{"compound": "InPt6Cr", "space_group": "P4/mmm, no. 123", "method": "WC", "electronic density of states near the Fermi level (within about 0.4 eV) [states/eV per atom]": 0.929, "spin polarization around the Fermi energy [%]": 42.95, "maximum local spin moment [μ_B]": 2.729}
{"compound": "Pd9AgBi2", "space_group": "P4/mmm", "system": "Zn substituting for Pd (site 2 of 4), 1 in 18", "method": "PBEsol", "electronic density of states near the Fermi level (within about 0.4 eV) [states/eV per atom]": 0.553}
{"compound": "Ga3Ni4Y2Si", "space_group": "P-4m2, no. 115", "method": "HSE06", "electronic density of states near the Fermi level (within about 0.4 eV) [states/eV per atom]": 0.460}
{"compound": "GaHf2C", "space_group": "R3m, no. 160", "system": "Sn incorporated on the Ga sublattice, 1 in 7", "method": "r²SCAN", "electronic density of states near the Fermi level (within about 0.4 eV) [states/eV per atom]": 0.304}
{"compound": "La2Zn6SiGe", "space_group": "Amm2", "method": "PBEsol", "electronic density of states near the Fermi level (within about 0.4 eV) [states/eV per atom]": 0.286, "shear modulus (VRH average) [GPa]": 56.93, "aggregate Young's modulus Y (VRH) [GPa]": 140.1, "maximum zone-centre vibrational frequency of the computational cell [cm⁻¹]": 327.6, "alloy formation enthalpy from the I4mm parent compounds LaZn3Si and LaZn3Ge [meV/atom]": -0.004, "Poisson's ratio ν_H in the Hill approximation": 0.231}
{"compound": "W2Ti3V3Si8", "space_group": "Pmm2", "system": "Zr substituting for W (next to 6 Si, 2 Ti and 4 W), 1 in 4", "method": "r²SCAN", "electronic density of states near the Fermi level (within about 0.4 eV) [states/eV per atom]": 0.521}
{"compound": "AlCuIrZr", "space_group": "F-43m, no. 216", "system": "neutral Ir vacancy defect, 32-atom cell", "method": "BEEF-vdW", "electronic density of states near the Fermi level (within about 0.4 eV) [states/eV per atom]": 0.596}
{"compound": "Zr6CN", "space_group": "P-31c", "system": "P substituting for N, 1 in 4", "method": "SG4", "electronic density of states near the Fermi level (within about 0.4 eV) [states/eV per atom]": 0.905}
{"compound": "Ag3Au2", "space_group": "C2/m, no. 12", "system": "neutral Au vacancy defect, 30-atom cell", "method": "PBEsol", "electronic density of states near the Fermi level (within about 0.4 eV) [states/eV per atom]": 0.257}
{"compound": "Cu3Ni4", "space_group": "I4/mmm, no. 139", "system": "neutral Ni vacancy defect (site 2 of 2), 35-atom cell", "method": "r²SCAN", "electronic density of states near the Fermi level (within about 0.4 eV) [states/eV per atom]": 0.858, "spin polarization around the Fermi energy [%]": -61.17, "net spin magnetization integrated over the cell [μ_B]": 11.65, "maximum local spin moment [μ_B]": 0.696}
{"compound": "NiPdPtMo", "space_group": "P4mm, no. 99", "method": "HSE03", "electronic density of states near the Fermi level (within about 0.4 eV) [states/eV per atom]": 0.593}
{"compound": "L12 Cu3Au", "system": "Sb incorporated on the Au sublattice, 1 in 8", "method": "r²SCAN", "electronic density of states near the Fermi level (within about 0.4 eV) [states/eV per atom]": 0.280}
{"compound": "Zn3LaMg2", "space_group": "P6/mmm, no. 191", "system": "Ni incorporated on the Zn sublattice, 1 in 18", "method": "LDA", "electronic density of states near the Fermi level (within about 0.4 eV) [states/eV per atom]": 0.494}
{"compound": "AlCu6Mg", "space_group": "P-6m2, no. 187", "system": "Zn incorporated on the Al sublattice, 1 in 6", "method": "HSE06", "electronic density of states near the Fermi level (within about 0.4 eV) [states/eV per atom]": 0.237}
{"compound": "cubic MoBaO3", "method": "HSEsol", "electronic density of states near the Fermi level (within about 0.4 eV) [states/eV per atom]": 0.277}
{"compound": "Zr3Mg", "space_group": "Pmmn, no. 59", "system": "neutral Mg-on-Zr antisite defect (site 2 of 2), 32-atom cell", "method": "HISS", "electronic density of states near the Fermi level (within about 0.4 eV) [states/eV per atom]": 0.742}